First-principles data

At the PBEsol level, CuPtY₂ (#225) shows a formation enthalpy of -0.72 eV per atom.

According to r²SCANh, LuMgNS (#123) (constrained to the MgScNS lattice) has a calculated band gap of 1.47 eV.

According to HSE06, Ag₄GeS₅SeSi (#8) has a calculated band gap of 1.07 eV.

According to HSE06, BiLa₃O₁₂Sc₄ (#1) (+1% biaxial strain parallel to (001)) has a calculated band gap of 4.70 eV.

At the PBEsol+DMFT level, FeGaNiTa (#119) shows a calculated band gap of 0.00 eV.

According to HSE06, Ga₂YZn (#123) has a bulk modulus B of 73 GPa.

According to HSE06, Cl₆GeKLi (#216) has a calculated direct band gap of 3.313 eV.

At the MACE-MPA-0 (machine-learned potential) level, Ge₃NbTi₂ (#187) shows a cell volume per atom of 16.4 Å^3/atom.

According to PBEsol, Mg2CdZn3S6 (P3m1) has a cell volume per atom of 21.2 Å^3/atom.

At the r²SCAN+rVV10 level, AsB₆P₂Sb₃ (#156) (remark: doubtful: the gap is so narrow that the bands may be inverted) shows a mh* (harmonic average over directions) of 0.258 m_0.

At the PBEsol level, Ge₄S₂SeTe (#8) (remark: without LO-TO splitting) shows a highest phonon wavenumber at q = 0 (without LO–TO splitting) of 235 cm-1.

According to HSE06, chalcopyrite cadmium germanium phosphide (+0.5% biaxial strain parallel to (001)) (remark: without LO-TO splitting) has a highest phonon wavenumber at q = 0 (without LO–TO splitting) of 391 cm-1.